First-principles data

With r²SCAN, we obtain for Ga<sub>3</sub>InN<sub>4</sub> (P-4m2, tetragonal) a V/N of 12.4 Å³ per atom. Calculations on HgNaTe (C2/m, monoclinic) with r²SCAN yield a unit-cell edge length b of 5.765 Å, a lattice constant c of 8.735 Å, a density of 5.787 g/cm3, an average nearest-neighbor distance of 2.804 Å and a ⟨d<sub>NN</sub>⟩ for Te of 2.695 Å. Calculations on CuY<sub>2</sub>Mg (P4mm, tetragonal) with PBEsol yield a direction-averaged ρλ of 10.02 10⁻¹⁶ Ω m², a ρλ perpendicular to the c-axis of 10.21 10⁻¹⁶ Ω m², a ρ<sub>0λ</sub> along c of 9.651 10⁻¹⁶ Ω m², a Voigt-Reuss-Hill Poisson ratio ν<sub>VRH</sub> of 0.297, a longitudinal acoustic velocity (polycrystalline average) of 4.095 km s⁻¹ and a transverse wave speed c<sub>T</sub> in a polycrystalline solid of 2.199 km s⁻¹. With PBEsol, we obtain for Ti2MnB2 (Cmmm) a DOS near E<sub>F</sub> (about ±0.2 eV) of 0.486 states/eV per atom, a G<sub>VRH</sub> of 149.8 GPa, a Young's modulus (Voigt–Reuss–Hill average) of 371.3 GPa, a Voigt-Reuss-Hill Poisson ratio ν<sub>VRH</sub> of 0.239, a longitudinal acoustic velocity (polycrystalline average) of 8.834 km s⁻¹ and a transverse wave speed c<sub>T</sub> in a polycrystalline solid of 5.173 km s⁻¹. Calculations on NiCuSb (P4/nmm, tetragonal) with r2SCAN+rVV10 yield a V/N of 15.1 Å³ per atom. With MS-PBEl, we obtain for PdV<sub>5</sub> (Cmmm, orthorhombic) (under 3 GPa) a V/N of 13.3 Å³ per atom. Calculations on Cd<sub>2</sub>Ba (P6/mmm, hexagonal) with PET-OMat-S (machine-learned potential) (remark: doubtful: it relaxed to a cell whose proportions differ from the given one's by over 8%) yield a minimum optical phonon frequency ω<sub>min</sub> at the Γ point (imaginary modes negative) of 63.25 cm^-1. Calculations on YInTe2 (R-3m) with SCAN yield a theoretical minimum vertical band gap of 1.078 eV. With PBEsol+D3(BJ), we obtain for Cu3PS4 (Pmn21) (+1.6% biaxial strain in the (001) plane, other dimensions held) a theoretical minimum vertical band gap of 0.988 eV. With LDA, we obtain for Ga2Se2Te (R-3m) (+1% biaxial strain in the (0001) plane, other dimensions held) a DOS near E<sub>F</sub> (about ±0.2 eV) of 0.311 states/eV per atom, a strain energy per atom of 2.188 meV atom⁻¹ and a mean in-plane normal stress in the tension-positive convention of 1.566 GPa. With PET-OMat-S (machine-learned potential), we obtain for Al<sub>3</sub>Pd<sub>2</sub>Y (P6/mmm, hexagonal) a bulk modulus B of 113 GPa. Calculations on BaMg2As2O8 (R-3) (at 1.5 GPa) with r²SCAN yield a minimum optical phonon frequency ω<sub>min</sub> at the Γ point (imaginary modes negative) of 88.36 cm^-1, a mean high-frequency relative permittivity of 3.027, a direction-averaged n(0) of 1.740 and a linear birefringence (e-ray index minus o-ray index) of -0.018. Calculations on Co4Al3Ge (P4/mmm) with HISS yield a theoretical VBM–CBM gap of 0.00 eV. With TM, we obtain for ZrHf<sub>3</sub>O<sub>8</sub> (P-4m2, tetragonal) (-1.5% equibiaxial strain in (100)) a strain energy per atom of 5.285 meV atom⁻¹ and a mean in-plane normal stress in the tension-positive convention of -4.934 GPa. Calculations on AlNiRh<sub>2</sub> (P4/mmm, tetragonal) with v2-sregTM yield a DOS near E<sub>F</sub> (about ±0.2 eV) of 0.940 states/eV per atom and an average electron speed at the Fermi level of 2.750 10⁵ m/s. Calculations on V<sub>2</sub>MoN (P4/nmm, tetragonal) with HSE06 yield a DOS near E<sub>F</sub> (about ±0.2 eV) of 0.381 states/eV per atom. With B3LYP, we obtain for strontium zinc oxide (Pnma, orthorhombic) (under 8 GPa) a minimum optical phonon frequency ω<sub>min</sub> at the Γ point (imaginary modes negative) of 41.58 cm^-1. Calculations on RbBrCl<sub>2</sub> (R-3m, rhombohedral) with TASK yield a m<sub>h</sub>* (harmonic average over directions) of 2.071 m_e. With r²SCAN, we obtain for Al<sub>2</sub>CuPt<sub>3</sub> (P3m1, trigonal) (+3.6% equibiaxial strain in (0001)) a DOS near E<sub>F</sub> (about ±0.2 eV) of 0.475 states/eV per atom, a strain energy per atom of 28.49 meV atom⁻¹ and a mean in-plane normal stress in the tension-positive convention of 7.698 GPa. With PBEsol, we obtain for InBiTe2 (R3m) a minimum optical phonon frequency ω<sub>min</sub> at the Γ point (imaginary modes negative) of 48.16 cm^-1. Calculations on WPt3Zn2 (P4/mmm) with PBEsol yield a DOS near E<sub>F</sub> (about ±0.2 eV) of 0.404 states/eV per atom, a G<sub>VRH</sub> of 97.98 GPa, a Young's modulus (Voigt–Reuss–Hill average) of 257.1 GPa, a C<sub>11</sub> of 434.4 GPa, a C<sub>12</sub> of 92.43 GPa and a C<sub>13</sub> of 174.0 GPa. With r2SCAN+SOC, we obtain for Mo<sub>3</sub>VN<sub>4</sub> (P-3m1, trigonal) a DOS near E<sub>F</sub> (about ±0.2 eV) of 0.405 states/eV per atom. With r²SCAN, we obtain for Al<sub>2</sub>Mo<sub>3</sub>Nb<sub>2</sub>Ta (C2, monoclinic) a DOS near E<sub>F</sub> (about ±0.2 eV) of 0.896 states/eV per atom. Calculations on TeSbI (P3m1, trigonal) with HSE06+D3(BJ) yield a theoretical VBM–CBM gap of 1.23 eV. As measured, TeSbI (phase not stated) has an optical gap of 1.28 eV (in the basal plane, light polarised E perpendicular to c).